Computed values

Calculations on the nearest metal to an H on metal at an O vacancy holding one H (charge +1) in amorphous InGaZnO₄ quenched at 3 K/ps with HSE06 ΔSCF on r2SCAN geometries (remark: not checked against measurements; a learned potential made the glass; some sites include a lasting rearrangement of the glass) yield a 1σ of the In 3d CLS (N = 5 sites with In as that atom) of 0.44 eV and a 1σ of the Zn 2p CLS (N = 7 sites with Zn as that atom) of 0.32 eV. Calculations on the reaction MoO2I2(g) + 2 N2H4(g) → Mo(s) + 2 H2(g) + 2 N2(g) + 2 H2O(g) + 2 I(g) with ωB97M-V with measured sublimation enthalpies (remark: this method missed its lab check) yield a 298 K reaction enthalpy of -0.67 eV. With r2SCAN-D4/SMD//B3LYP-D4 with 12 explicit outer waters, we obtain for the reaction [WO(O₂)₂(OH)₂]²⁻ + H₂O₂ ⇌ [WO(O₂)₃]²⁻ + 2 H₂O in aqueous solution (ligand, in any protonation state: peroxide) (remark: not checked against measurements, and ωB97M-V/SMD's mean absolute error on binding constants is 1.8 log units) a logarithmic equilibrium constant log K at 25 °C of 4.9. With HSE06+D3(BJ)//r2SCAN+rVV10, we obtain for a 2-atom Ti cluster on Si(100)-(2×1), with one H on each dimer atom (lowest form found, including any reaction with the surface) (remark: the same calculation in r2SCAN+rVV10 missed its lab check; an atom lies within the surface; includes the cost of raising sunken adatoms to the surface; it reacts with the surface, and a lower structure may well be missing) an average adatom–adatom binding energy per atom of the cluster, isolated-adatom reference (positive = attractive) of 0.70 eV. Calculations on the reaction Si-N + HF → Si-F + H-N of one molecule with one Si-N bond in Hf₂Si₂O₅N₂ (amorphous) (for a single 1.69 Å bond selected for its low transition-state energy, attacked Si coordinated by 3 O and 1 N, leaving N by 1 Si and 3 Hf at 95°, 97° and 138° to that bond) with PBE0-D3(BJ) on r2SCAN+rVV10 geometries (remark: a learned potential made the glass) yield a calculated E_g(Γ) before the molecule arrives of 4.96 eV. Calculations on the cleavage of the Hf-O bond in Hf(OH)₃-OSi(OH)₃ (a model cluster for Hf silicate) by aqueous H₃PO₄ (plus 3 explicit H2O, etchant conc. 1 M, route beginning with attachment of the incoming group to the metal) with ωB97M-V/C-PCM//B3LYP-D4 (remark: this method missed its lab check; the metal has fewer neighbors than in many solids, so may react far more easily than its film; the metal may hold too few waters; ωB97M-V's barriers on metals are below measured ones; forms with a further bridge, which can be much lower, were left out) yield an overall free-energy barrier ΔG‡ (25 °C, largest climb from the reactants or any earlier minimum, even an off-pathway one) of 54.8 kJ/mol and a log10 of the reaction rate per bond in 1/s from the Eyring equation at 25 °C with 1 M etchant of 3.2. With ωB97M-V//ωB97X-D3(BJ), we obtain for gaseous B(SiH3)3 (name: tris(silyl)borane) a Si 3p weight in the hole orbital created by vertical ionization of 39 %, a B 2p weight in the hole orbital created by vertical ionization of 36 %, a H 1s weight in the hole orbital created by vertical ionization of 20 % and a root-mean-square orbital radius r_rms of the electron removed by vertical ionization of 2.0 angstrom. Calculations on an interstitial O₂ molecule in 5:1:6 amorphous In-Ga-Zn oxide (ratio In:Ga:Zn) (at a site beside a void where it rests at charge 0 as a triplet O2 molecule, with O bonded to In at 2.64 Å, and O bonded to Zn at 2.29 Å, Zn at 2.38 Å) with HISS (remark: a learned potential made the glass; not checked against measurements, and a related check on crystals missed; one site in one model; includes a lasting rearrangement of the glass) yield an effective electron correlation energy (U) of 0.03 eV. Calculations on the Si atom adsorbed on the Si-terminated (0001) surface of CaSi₂ (space group R3̄m) (lowest-energy termination, no surface reconstruction) with PBEsol (remark: the same calculation in r2SCAN missed its lab check on pure metals' adatoms; this ideal face wouldn't be stable in equilibrium) yield an E_m of 0.88 eV. Calculations on a Zn atom (with a share of the trapped electrons; neighbours O at 2.04, 2.07 and 2.11 Å; nearest metal Zn at 2.67 Å; 1.57 Å from the defect) at an O vacancy holding one H (charge -1; as H on metal; the missing O was bonded to 1 Ga and 2 Zn; nearest metals Zn at 1.6 Å, Zn at 1.7 Å, Zn at 2.1 Å, Zn at 2.2 Å and Zn at 3.3 Å) in amorphous InGaZnO_x (In/Ga/Zn molar ratio 1/1/4) with r2SCAN ΔSCF (remark: not checked against measurements; a learned potential made the glass; it may ionize in a larger cell; metals trap two of the electrons, and in HSE06 such forms are almost never as stable as charge +1; includes a lasting rearrangement of the glass; without the cell's charged background, about 0.2 eV higher per unit of positive charge) yield a Zn 2p BE shift vs. mean Zn BE of the defect-free film of -0.01 eV. Calculations on a B substitutional on O (B_O) in monoclinic hafnia (P2₁/c) (4e Wyckoff site with mixed coordination by hafnium (3) and oxygen (1), ⟨d⟩ = 2.19 Å over all neighbours) with HSE06 (remark: the host's gap may be too narrow) yield a trap level E_t − E_v (3+/+) of 3.69 eV, a trap depth E_c − E_t (3+/+) of 2.00 eV, a trap level E_t − E_v (-/3-) of 4.82 eV and a trap depth E_c − E_t (-/3-) of 0.86 eV. Calculations on an adlayer of AlF on Al/Ir-terminated IrAl(110) (1.02 nm² cell) with r2SCAN+rVV10//rev-vdW-DF2 (remark: not checked against measurements) yield a coverage-averaged adsorption energy at 1.0/nm², per adsorbate, negative when stable of -3.79 eV, a coverage-averaged adsorption energy at 3.9/nm², per adsorbate, negative when stable of -3.74 eV, a coverage-averaged adsorption energy at 5.9/nm², per adsorbate, negative when stable of -3.76 eV, a coverage-averaged adsorption energy at 7.8/nm², per adsorbate, negative when stable of -3.63 eV, a coverage-averaged adsorption energy at 9.8/nm², per adsorbate, negative when stable of -3.54 eV and a coverage-averaged adsorption energy at 10.8/nm², per adsorbate, negative when stable of -3.39 eV. Calculations on one O2 molecule on free-standing monolayer 1H-WSe2 with two Se vacancies, one in each face and as close as they can be (at the bottom of the physisorption potential well) with r2SCAN+rVV10 (remark: the molecule can also react with the sheet) yield a O-O bond length in the molecule of 1.226 Å, a largest sheet-atom displacement of 0.00 angstrom and a total magnetic moment μ_tot (spin contribution) of 2 Bohr magnetons. With RPBE//rev-vdW-DF2, we obtain for the dissociation step *cyclo[CH(SiCl)CHCHCHCH] → *C5H5 + *SiCl on MoSi₂(101̄1) (hexagonal, Si-terminated) an activation barrier relative to the adsorbed reactant of 0.81 eV. With r2SCAN, we obtain for V_N near the interfaces of Si₃N₄ on polar-terminated Al₀.₂₅Ga₀.₇₅N (1.8 Å deep in a-Si₃N₄ on N-face Al₀.₂₅Ga₀.₇₅N (0001̄), interface 2, 3 Si neighbours) (remark: one site in one model; shallow levels aren't counted) an energetically favoured charge state with E_F at the top of the Al₀.₂₅Ga₀.₇₅N valence band of 3 e and a charge state with the lowest formation energy for E_F at the CBM of Al₀.₂₅Ga₀.₇₅N of -1 e. With r2SCAN with HSE06 band edges, we obtain for a Sb substitutional on C (Sb_C) in 4H-silicon carbide (Wyckoff 2b site, 4-fold coordinated by Si, mean neighbour distance 1.88 Å) (remark: may be too deep; the host's gap may be too narrow; only probably shallow; this method missed its lab check) a trap level E_t − E_v (+/0) of 3.03 eV and a trap depth E_c − E_t (+/0) of 0.11 eV. With HSE06 (relaxed in HSE06), we obtain for interstitial hydrogen in amorphous indium gallium zinc oxide (In:Ga:Zn = 2:1:2) (model 5 (161 atoms/cell)) (remark: a learned potential made the glass; not checked against measurements; the RPA puts such levels lower in energy) an E_CBM − ε(+1/-1) for the lowest-energy site at each q (hydride only at q = -1) of -0.93 eV and an energy of the conduction band minimum relative to the (+1/-1) transition level, between each charge state's most favourable site of -0.77 eV. Calculations on a W substitutional on Nb (W_Nb) in NbC (niobium monocarbide) (Fm3̄m) with r2SCAN (remark: not checked against measurements) yield a dissolution energy of W with elemental bulk W and Nb as reference states of 1.75 eV. With HSE06, we obtain for (SH)_Se in free-standing monolayer 2H-MoSe₂ (remark: such sites, shapes and spins missed their lab check) a N_↑ − N_↓ (q = +1) of 0.0 Bohr magnetons and a N_↑ − N_↓ (q = 0) of 1 Bohr magnetons. Calculations on the aqueous cleavage of the In-P bond of InCl2(H2O)-PH2 (a cluster model of InP) by HCl (3 further explicit waters, etchant at 1 mol/L, its parts already together, a path on which the metal first binds the new group) with PBE0-D3(BJ)/SMD//B3LYP-D4 (remark: this method missed its lab check; includes the metal's uptake of water; the metal may hold too few waters) yield a free energy of the product complex with respect to the isolated reactants at 25 °C of -9.6 kJ/mol. Calculations on an interstitial O₂ molecule in a-InZnO with In:Zn = 2:1 (at a site beside a void where it rests at charge 0 as a triplet O2 molecule, with O bonded to Zn at 2.18 Å, In at 2.62 Å, and O bonded to In at 2.59 Å) with HISS (remark: a learned potential made the glass; not checked against measurements, and a related check on crystals missed; one site in one model; includes a lasting rearrangement of the glass) yield an effective electron correlation energy (U) of 1.19 eV. With transition-state theory on r2SCAN+rVV10, we obtain for HfCl4 adsorbed on a full inhibitor layer of 3-hexyne (bound by hexyne → C6H9* + ½ H2; 3.4 per nm²) on bare W(110) (1.48 nm² cell) (remark: not checked against measurements; with estimated vibrations) an E_a(molecular desorption, 250 °C) in the Arrhenius rate law of 0.37 eV, a log10 of the attempt frequency for molecular desorption in s⁻¹ at 250 °C of 16.5, a log10 k_des (k_des in s⁻¹) for desorption of the intact molecule at 150 °C of 12.0 and a log10 k_des (k_des in s⁻¹) for desorption of the intact molecule at 250 °C of 12.9. With ωB97X-D3(BJ), we obtain for gaseous HfHCl⁻ (doublet, anion of: chlorohydridohafnium) a Hirshfeld charge of the hafnium atom of -0.31 e, a Hirshfeld charge of the hydrogen atom of -0.29 e, a Hirshfeld charge of the chlorine atom of -0.40 e, a net Hirshfeld spin population at the Hf site of 0.99, a net Hirshfeld spin population at the H site of 0.00 and a net Hirshfeld spin population at the Cl site of 0.01. With PBEsol, we obtain for the band of the bend of OH bonded to three Zn (the higher in wavenumber of 2 such; 4 modes per cell) on hydroxylated wurtzite ZnO(101̄0) surface with 3.0 terminal OH, 3.0 bridging OH and 3.0 adsorbed H₂O per nm² (supercell cross-section 1.3 nm²) (remark: not checked against measurements; rough, from few k-points) an integrated IR absorption intensity per cell, summed over both in-plane polarisations of 420 km/mol.